Compound & Symmetry & Case & Theory & Remark & Defect formation enthalpy ΔH$_{f}$ [eV] \\
\hline
In$_{3}$Ga$_{2}$P$_{4}$As & Cm & neutral Ga-site vacancy (VGa) (next to 4 P), 30-atom cell, from the pure elements & PBE+D3(BJ) & doubtful: it includes the strain energy of another functional's geometry & 4.03 \\
Sc3InN4 & I4/mmm & neutral Sc-on-In antisite, 32-atom cell, from the pure elements & r²SCAN & - & -4.81 \\
MgSiO$_{3}$ (magnesium metasilicate) & C2/m & neutral O-site vacancy (VO) (next to 1 Si), 30-atom cell, from the pure elements & SCAN & doubtful: it includes the strain energy of another functional's geometry & 6.43 \\
K$_{6}$Si$_{2}$O$_{7}$ & P2$_{1}$/c & neutral K-site vacancy (VK) (site 2 of 3), 30-atom cell, from the pure elements & LDA & doubtful: it includes the strain energy of another functional's geometry & 3.70 \\
InAl2PAs2 & Imm2 & neutral Al vacancy (next to 2 As and 2 P), 30-atom cell, from the pure elements & PBE & - & 4.35 \\
Ta$_{4}$CN & P$\bar{3}$m1 & neutral N-site vacancy (VN), 24-atom cell, from the pure elements & SCAN & doubtful: it includes the strain energy of another functional's geometry & 3.20 \\
MnCoNi$_{6}$ & P4/mmm & neutral Mn-site vacancy (VMn), 32-atom cell, from the pure elements & PBE & - & 1.83 \\
In$_{5}$AlP$_{6}$ & P$\bar{4}$m2 & neutral In-site vacancy (VIn) (site 3 of 3), 24-atom cell, from the pure elements & PBE & - & 4.20 \\
GaZnAlO$_{4}$ & R3m & neutral Ga on the Zn site (GaZn), 28-atom cell, from the pure elements & PBEsol & - & 0.25 \\
CoNi$_{3}$Si$_{8}$ & Pm$\bar{3}$m & neutral Si-site vacancy (VSi), 24-atom cell, from the pure elements & SCAN & doubtful: it includes the strain energy of another functional's geometry & 1.70 \\
Na$_{2}$CdPb & F$\bar{4}$3m & neutral Pb-site vacancy (VPb), 32-atom cell, from the pure elements & PET-MAD-S 1.6 (machine-learned potential) & - & 1.56 \\
Ti$_{4}$Mo$_{2}$AlSn & R$\bar{3}$m & neutral Ti on the Sn site (TiSn), 32-atom cell, from the pure elements & PET-OMat-S (machine-learned potential) & - & 0.90 \\
MgNiO2 & R-3m & neutral H interstitial, 28-atom cell, from the pure elements & AM05 & doubtful: it includes the strain energy of another functional's geometry & 1.33 \\
Hf$_{2}$Ti$_{2}$CN$_{3}$ & R$\bar{3}$m & neutral N-site vacancy (VN) (next to 3 Hf and 3 Ti), 32-atom cell, from the pure elements & PBEsol & - & 3.18 \\
1T-PtSe2 & P-3m1 & neutral Pt-on-Se antisite, under +2.4% of biaxial strain in the (0001) plane, 27-atom cell, Se-rich & optB88-vdW & doubtful: it includes the strain energy of another functional's geometry & 1.99 \\
ordered Hf$_{0.25}$Zr$_{0.75}$ & P$\bar{6}$m2 & neutral Hf-site vacancy (VHf), 36-atom cell, Zr-rich & PET-OMat-S (machine-learned potential) & - & 2.35 \\